Calculated properties

According to r²SCAN+rVV10, the (111) face of alpha-Sn (15.1 Å film, hydrogen-capped) (remark: doubtful: it includes the strain energy of another functional's geometry) has a γ (relative to bulk and molecular H₂) of 0.499 J/m2.
At the DFT (PBEsol) level, the (100) face of ordered Ge₀.₂Si₀.₈ [No. 12] (11.3 Å film, hydrogen-capped) shows a γ (relative to bulk and molecular H₂) of 0.206 J/m2.
According to MACE-MPA-0 (machine-learned potential), the (001) face of Si (20.4 Å film, hydrogen-capped) has a γ (relative to bulk and molecular H₂) of 0.525 J/m2.
At the DFT (PBEsol) level, the (100) face of SiGe₅ [No. 119] (4.0 Å film, hydrogen-capped) shows a γ (relative to bulk and molecular H₂) of 0.317 J/m2.
At the vdW-DF2 level, the (001) face of ordered Si₀.₅Ge₀.₅ [No. 51] (22.4 Å film, hydrogen-capped) (remark: doubtful: it includes the strain energy of another functional's geometry) shows a γ (relative to bulk and molecular H₂) of 0.589 J/m2.
According to DFT-LDA, the (112̄0) face of ordered Sn₀.₂₅Si₀.₇₅ [No. 156] (8.0 Å film, hydrogen-capped) (remark: doubtful: it includes the strain energy of another functional's geometry) has a γ (relative to bulk and molecular H₂) of 0.076 J/m2.
At the PW91 level, the (10-10) surface of wurtzite SnC [P63mc] (6.1 Å film, hydrogen-capped) (remark: doubtful: it includes the strain energy of another functional's geometry) shows a γ (relative to bulk and molecular H₂) of -0.309 J/m2.
According to DFT (PBEsol), the (110) face of 3C-SiC [No. 216] (6.2 Å film, hydrogen-capped) has a γ (relative to bulk and molecular H₂) of -0.032 J/m2.
At the SevenNet-0 (machine-learned potential) level, the (001) surface of Ge2Si3 [C2/m] (10.6 Å film, hydrogen-capped) shows a γ (relative to bulk and molecular H₂) of 0.378 J/m2.
According to PET-OMAD-S (machine-learned potential), the (0001) face of ordered Si₀.₅Sn₀.₅ [No. 187] (21.1 Å film, hydrogen-capped) has a γ (relative to bulk and molecular H₂) of 0.423 J/m2.
According to DFT-LDA, the (100) face of ordered Sn₀.₅Ge₀.₅ [No. 53] (8.6 Å film, hydrogen-capped) (remark: doubtful: it includes the strain energy of another functional's geometry) has a γ (relative to bulk and molecular H₂) of 0.317 J/m2.
At the DFT (PBE) level, the (111) face of diamond (C) (16.4 Å film, hydrogen-capped) shows a γ (relative to bulk and molecular H₂) of -1.051 J/m2.
According to LAK, the (100) face of GeSi₅ [No. 44] (5.8 Å film, hydrogen-capped) (remark: doubtful: it includes the strain energy of another functional's geometry) has a γ (relative to bulk and molecular H₂) of 0.066 J/m2.
At the DFT (PBE) level, the (100) face of ordered Sn₀.₂₅Si₀.₂₅Ge₀.₅ [No. 31] (8.2 Å film, hydrogen-capped) (remark: doubtful: it includes the strain energy of another functional's geometry) shows a γ (relative to bulk and molecular H₂) of 0.281 J/m2.
According to PET-OMAD-S (machine-learned potential), the (112̄0) face of Ge₂Sn [No. 164] (4.2 Å film, hydrogen-capped) has a γ (relative to bulk and molecular H₂) of 0.348 J/m2.
At the DFT (PBE) level, the (110) face of Ge (18.3 Å film, hydrogen-capped) shows a γ (relative to bulk and molecular H₂) of 0.332 J/m2.
According to r2SCAN meta-GGA, the (112̄0) face of ordered Sn₀.₅Ge₀.₂₅Si₀.₂₅ [No. 160] (8.6 Å film, hydrogen-capped) (remark: doubtful: it includes the strain energy of another functional's geometry) has a γ (relative to bulk and molecular H₂) of 0.366 J/m2.
At the DFT (PBEsol) level, the (112̄0) face of ordered Si₀.₅Ge₀.₂₅Sn₀.₂₅ [No. 160] (4.1 Å film, hydrogen-capped) shows a γ (relative to bulk and molecular H₂) of 0.202 J/m2.
According to DFT (PBE), the (112̄0) face of SnGeSi [No. 156] (6.2 Å film, hydrogen-capped) (remark: doubtful: it includes the strain energy of another functional's geometry) has a γ (relative to bulk and molecular H₂) of 0.150 J/m2.
According to SevenNet-l3i5 (machine-learned potential), the (112̄0) face of ordered Sn₀.₂₅Ge₀.₇₅ [No. 160] (4.2 Å film, hydrogen-capped) has a γ (relative to bulk and molecular H₂) of 0.501 J/m2.
At the DFT (PBE) level, the (110) surface of SnSi2 [Imma] (9.7 Å film, hydrogen-capped) shows a γ (relative to bulk and molecular H₂) of 0.130 J/m2.
At the DFT (PBEsol) level, the (100) face of SnSi₂Ge₃ [No. 119] (6.1 Å film, hydrogen-capped) shows a γ (relative to bulk and molecular H₂) of 0.290 J/m2.
At the DFT (PBEsol) level, the (010) face of SnGe₂C₃ [No. 44] (10.0 Å film, hydrogen-capped) shows a γ (relative to bulk and molecular H₂) of -0.278 J/m2.
According to LAK, the (010) face of SnSi₅ [No. 44] (11.9 Å film, hydrogen-capped) (remark: doubtful: it includes the strain energy of another functional's geometry) has a γ (relative to bulk and molecular H₂) of 0.051 J/m2.